Calculated properties

G0W0 with the Bethe-Salpeter equation (from r2SCAN) gives quartz-type BPO4 in P3121 an energy of the lowest direct exciton by G0W0 and the Bethe-Salpeter equation of 10.35 eV and a calculated binding energy of the exciton that the optical gap counts of 1.03 eV. r²SCAN gives rock-salt ScAs in Fm-3m a shear modulus of 61 GPa and a Young's modulus of 150 GPa. r2SCAN+rVV10 predicts that HfLi2TeO6 (012) in Pnn2 (remark: perhaps lowered by a distortion) has a surface energy of 1.51 J/m2. r2SCAN+rVV10 gives Cu2Ge2Te3 in P21 a density of 6.02 g/cm³, an energy above competing phases of 39 meV/atom, a cohesive energy of 3.47 eV/atom and a states at Fermi level of 0.09 per eV per atom. r²SCAN predicts that In3La2N5 in R-3m has a calculated least direct gap of 1.54 eV. r²SCAN predicts that α-NiS has an energy above competing phases of -24 meV/atom. r²SCAN gives GaHfBO5 in P21/c a density of 6.70 g/cm³ and a cohesive energy of 6.53 eV/atom. r²SCAN predicts that NiKO2 in C2/m has a shear modulus of 66 GPa and a Young's modulus of 166 GPa. r2SCAN+U gives Mo2SbO6 in P42/mnm a density of 6.40 g/cm³ and an energy above competing phases of -7 meV/atom. r2SCAN+U+rVV10 gives ZrMnPbO5 in P4/nmm a formation energy of -2.27 eV/atom. r²SCAN predicts that In3Ge2 in Pm-3m has a volume of 23.8 Å³/atom. r²SCAN gives ScNiIr5SnB in Imm2 a formation energy of -0.46 eV/atom. r²SCAN predicts that Mn3CaGe in I4/mmm has a formation energy of -0.36 eV/atom. r²SCAN predicts that HfCrSn2 in Cmcm has a largest atomic moment of 3.79 μB, a magnetisation of 0.00 T, a size of the spin polarisation at Fermi level of 0.00 % and a lead of parallel spins over the best other order of -70 meV per magnetic atom. r2SCAN+rVV10 predicts that Co2B2O3Se3 in P-1 (remark: the magnetic order is undecided) has a largest atomic moment of 0.45 μB, a magnetisation of 0.02 T, a size of the spin polarisation at Fermi level of 8 % and a lead of parallel spins over the best other order of 0.0 meV per magnetic atom. r²SCAN gives Tc2HfO6 in C2/m a bulk modulus of 232 GPa. r2SCAN+rVV10 predicts that Mn2VTe5 in P1 has a volume of 25.6 Å³/atom. r2SCAN+rVV10 predicts that Zn3TeSe2 in I-4m2 has a volume of 24.2 Å³/atom. r²SCAN gives CrV3Ba2As4 in P42/mcm a volume of 22.4 Å³/atom. r²SCAN gives Al6Fe3MoSi2 (001) in P4/nmm a work function of 3.45 eV. r²SCAN predicts that PtCr6 in C2/m has a density of 8.97 g/cm³, an energy above competing phases of 34 meV/atom, a cohesive energy of 3.90 eV/atom and a states at Fermi level of 0.26 per eV per atom. r²SCAN gives Mg3GePo4 (210) in Pm-3m a surface energy of 0.34 J/m2. r²SCAN gives NbCuO4 in P2/c a formation energy of -1.87 eV/atom. r²SCAN predicts that LiMn3Te4 in Pm-3m has a net magnetic moment of 1.75 μB/atom. r²SCAN predicts that Nb4B in Pmc21 has a density of 8.27 g/cm³, an energy above competing phases of 25 meV/atom, a cohesive energy of 6.72 eV/atom and a states at Fermi level of 0.84 per eV per atom. r2SCAN+rVV10 gives GaHgTe2Cl in Cm a density of 5.73 g/cm³, an energy above competing phases of 48 meV/atom and a cohesive energy of 2.56 eV/atom. r²SCAN predicts that Zn5Ta3Ba in P-6m2 (remark: the magnetic order is undecided) has a largest atomic moment of 0.49 μB, a magnetisation of 0.00 T, a size of the spin polarisation at Fermi level of 0.00 % and a lead of parallel spins over the best other order of -1 meV per magnetic atom. GGA-PBEsol gives ZnCo2Tc in I4/mmm a largest atomic moment of 0.26 μB, a magnetisation of 0.15 T and a size of the spin polarisation at Fermi level of 16 %. r2SCAN+rVV10 predicts that AlCu3P2 in R-3m has a net magnetic moment of 0.00 μB/atom. HSE gives Ca3Li5RbB21F6 in P4/mmm a calculated band gap of 0.41 eV. r²SCAN gives orthorhombic-I ZrO2 a net magnetic moment of 0.00 μB/atom. r2SCAN+rVV10 gives SnBe4S4 in P3m1 a volume of 15.8 Å³/atom.